DFT results

formula & space group & method & colour CIELAB (L*) & colour CIELAB (a*) & colour CIELAB (b*) & colour CIELAB (C*) \\
\hline
CdO & Pm$\bar{3}$m & r2SCAN & 55 & 0.00 & 1 & 1 \\